Computed values

At the r²SCAN level, a (111) slab of Ti7NbN8 in No. 225 (a half layer of Ti termination above 4 N) shows a WF of 3.74 eV.

According to r²SCAN, the (001) surface of CoIr3 in C2/m (ending in Co over Ir) has a WF of 4.44 eV.

According to r²SCAN, the (010) surface of ZrPt in Cmcm (ending in Zr over Pt) has a WF of 3.79 eV.

According to r²SCAN, the (100) surface of LaPtO3 in Pbcm (ending in LaO2 over O) has a WF of 4.67 eV.

At the r²SCAN level, a (101) slab of ErFe4Al8 in No. 139 (Al termination above ErFe2Al2) shows a WF of 4.13 eV.

At the r²SCAN level, the (011) surface of NbCo2B in P21/c (ending in B over Co) shows a WF of 4.53 eV.

According to r²SCAN, a (10-11) slab of Mg2Ni3Rh in No. 166 (Ni termination above Mg) has a WF of 3.60 eV.

At the r²SCAN level, a (110) slab of NdFe4Al8 in No. 139 (a half layer of NdFe2 termination above 2 Al) shows a WF of 3.26 eV.

According to r²SCAN, a (100) slab of L21 Cu2MnAl (2 Cu termination above MnAl) has a WF of 4.42 eV.

According to r²SCAN, a (001) slab of VPd2 in No. 71 (Pd termination above V) has a WF of 4.67 eV.

According to r²SCAN+rVV10, a (111) slab of CaAuBi in No. 216 (Bi termination above Au) has a WF of 5.04 eV.

At the r²SCAN level, a (10-10) slab of Mg2Pd3Sn in No. 164 (a half layer of PdSn termination above MgPd) shows a WF of 4.50 eV.

At the r²SCAN+rVV10 level, a (111) slab of NaCl-type ScSb (a half layer of Sc termination above Sb) shows a WF of 2.76 eV.

At the r²SCAN level, a (001) slab of La3Co2Sn7 in No. 65 (La2Sn3 termination above LaCo2Sn4) shows a WF of 3.53 eV.

According to r²SCAN+rVV10, a (110) slab of BeGeSb2 in No. 122 (Sb termination above BeGe) has a WF of 4.79 eV.

According to r²SCAN, the (0001) surface of Y3PtAl3Ge2 in P-62m (ending in Al3Ge2 over Y3Pt) has a WF of 4.80 eV.